Calculated properties

Task: estimate the r²SCAN result for Sr2Cu6GaAl (space group R-3m, #166).
Answer: average atomic basin volume of strontium from Bader analysis 20.5 Å3, average atomic basin volume of copper from Bader analysis 19.7 Å3, average atomic basin volume of gallium from Bader analysis 18.1 Å3 and average atomic basin volume of aluminum from Bader analysis 13.8 Å3

Task: estimate the r2SCAN+rVV10 result for SrCaNiSi (space group R3m, #160).
Answer: wavelength of the dip in reflectivity 550 nm and reflectivity at the dip 45 %

Q: What does r2SCAN+rVV10 give for Y4CuTe3 (space group Cmmm)?
A: The 4d-projected electron count per Y site in the occupied bands is 2.2, the occupied Y 4d band centre relative to EF is -2.49 eV, the 3d-projected electron count per Cu site in the occupied bands is 9.7, the occupied Cu 3d band centre relative to EF is -3.13 eV, the 5s-projected electron count per Te site in the occupied bands is 1.6 and the occupied Te 5s band centre relative to EF is -12.39 eV.

Q: What does r²SCAN give for Pd5AuSb (space group P4/mmm, #123)?
A: The real part of the dielectric function at 633 nm is -7.4 and the imaginary part of the relative permittivity at 633 nm is 16.

Q: What does r²SCAN give for Ca2PdAg (space group P4/mmm, #123)?
A: The Bader partial charge averaged over Ca sites is 1.34 e, the Bader partial charge averaged over Pd sites is -1.51 e and the Bader partial charge averaged over Ag sites is -1.16 e.

Task: estimate the r²SCAN result for Hf3MnAl3Si2 (space group P-62m).
Answer: enthalpy of formation -0.53 eV per atom

Q: What does r²SCAN give for La2PtAl6 (space group P-3m1, #164)?
A: The incompressibility is 77 GPa.

Task: estimate the r²SCAN result for Pt5Sn (space group R32, #155).
Answer: absorptive part of the interband relative permittivity at 0.5 eV 86, absorptive part of the interband relative permittivity at 0.75 eV 61, absorptive part of the interband relative permittivity at 1 eV 52, absorptive part of the interband relative permittivity at 1.25 eV 39, absorptive part of the interband relative permittivity at 1.5 eV 27 and absorptive part of the interband relative permittivity at 2 eV 20

Q: What does r²SCAN give for La2GeN (space group Cmcm, #63)?
A: The modulus of rigidity is 46.0 GPa, the elastic modulus is 115 GPa, the Poisson coefficient is 0.25, the density ρ is 6.62 g cm⁻³, the incompressibility K is 73.5 GPa and the universal anisotropic index is 0.33.

Q: What does r²SCAN give for CaLa2RuC4 (space group C2/m, #12)?
A: The Bader partial charge averaged over Ca sites is 1.33 e, the Bader partial charge averaged over La sites is 1.60 e, the Bader partial charge averaged over Ru sites is -0.59 e and the Bader partial charge averaged over C sites is -0.99 e.

Task: estimate the HSE06 result for Na2SO3 (space group P-3, #147).
Answer: calculated minimum direct band gap 6.73 eV and calculated electronic band gap Eg with SOC included 6.44 eV

Q: What does r²SCAN give for Sn2GeF6 (space group P-1)?
A: The modulus of rigidity is 8.6 GPa, the elastic modulus is 21.7 GPa, the Poisson coefficient is 0.26, the density ρ is 4.41 g cm⁻³, the incompressibility K is 13.5 GPa and the universal anisotropic index is 3.6.

Task: estimate the r²SCAN result for SrPd4CuIn2 (space group R-3m, #166).
Answer: spectral width of the hyperbolic regime 0.00 eV and ⟨ε2^inter⟩ (800–2500 nm) 20

Q: What does r²SCAN give for VMo2 (space group Cmcm)?
A: The absorptive part of the interband relative permittivity at 0.5 eV is 55, the absorptive part of the interband relative permittivity at 0.75 eV is 41, the absorptive part of the interband relative permittivity at 1 eV is 40, the absorptive part of the interband relative permittivity at 1.25 eV is 39, the absorptive part of the interband relative permittivity at 1.5 eV is 34 and the absorptive part of the interband relative permittivity at 2 eV is 28.

Q: What does r²SCAN give for HfNbCu2Si4 (space group P4mm, #99)?
A: The free-carrier plasma frequency is 3.06 eV, the root-mean-square Fermi velocity is 5.49 ×10⁵ m/s, the interconnect figure of merit ρλ is 30.2 ×10⁻¹⁶ Ω m², the smallest principal plasma frequency is 1.55 eV, the maximum plasma frequency is 3.59 eV and the resistivity–mean free path product along the best axis is 22.4 ×10⁻¹⁶ Ω m².

Task: estimate the r²SCAN result for Ba5PtAg (space group P21/m).
Answer: free-carrier plasma frequency 1.40 eV, root-mean-square Fermi velocity 1.92 ×10⁵ m/s, interconnect figure of merit ρλ 52.5 ×10⁻¹⁶ Ω m², smallest principal plasma frequency 1.24 eV, maximum plasma frequency 1.60 eV and resistivity–mean free path product along the best axis 40.4 ×10⁻¹⁶ Ω m²

Task: estimate the r²SCAN result for Ti4Mo3Zn (space group Pmmm, #47).
Answer: free-carrier plasma frequency 4.81 eV, root-mean-square Fermi velocity 3.60 ×10⁵ m/s, interconnect figure of merit ρλ 8.40 ×10⁻¹⁶ Ω m², smallest principal plasma frequency 3.31 eV, maximum plasma frequency 6.33 eV and resistivity–mean free path product along the best axis 4.95 ×10⁻¹⁶ Ω m²

Q: What does HSE06 give for Mg2(O2)F5 (space group Cmmm, #65)?
A: The calculated minimum direct band gap is 2.25 eV.

Q: What does HSE06 give for RhNb3(PO4)6 (space group R3, #146)?
A: The calculated minimum direct band gap is 3.35 eV, the calculated electronic band gap Eg with SOC included is 3.23 eV and the calculated spin-orbit-corrected direct band-gap energy is 3.23 eV.

Q: What does r2SCAN+rVV10 give for Ca2In4Bi3 (space group C2/m, #12)?
A: The L* value is 88, the CIE a* is 0.00, the CIELAB b* (+ yellow, − blue) is -1 and the CIE 1976 a,b chroma is 1.

Q: What does r²SCAN give for Ba3Au2Al2 (space group Immm, #71)?
A: The L* value is 80, the CIE a* is -1, the CIELAB b* (+ yellow, − blue) is 12 and the CIE 1976 a,b chroma is 12.

Q: What does r²SCAN give for Mg2Rh3In3 (space group Immm, #71)?
A: The volume is 17.0 Å^3/atom.

Task: estimate the r²SCAN result for YFeRuSi2 (space group I-4m2, #119).
Answer: 4d-projected electron count per Y site in the occupied bands 2.2, occupied Y 4d band centre relative to EF -2.85 eV, 3d-projected electron count per Fe site in the occupied bands 6.7, occupied Fe 3d band centre relative to EF -2.78 eV, 4d-projected electron count per Ru site in the occupied bands 7.6 and occupied Ru 4d band centre relative to EF -2.77 eV

Task: estimate the r2SCAN+rVV10 result for Sn4SbTeSe2 (space group P2/m, #10).
Answer: D(EF) with spin-orbit interaction 0.38 per eV per atom